First-principles data

[WC] Ti2VAu intermetallic (space group No. 123): mean Fermi speed = 3.143 10⁵ m/s
[SCAN+rVV10] ordered AgSi0.5Sn0.5 (space group No. 123), constrained to the Ag2GaSn lattice (remark: doubtful): mean Fermi speed = 11.26 10⁵ m/s
[r2SCAN meta-GGA] Re2Al intermetallic (space group No. 139) (remark: doubtful): mean Fermi speed = 4.893 10⁵ m/s
[r2SCAN meta-GGA] CsCl-type MnPd, (001) in-plane biaxial strain of -1.2% (remark: not the ground state; doubtful): mean Fermi speed = 5.753 10⁵ m/s, elastic strain energy = -5.549 meV per atom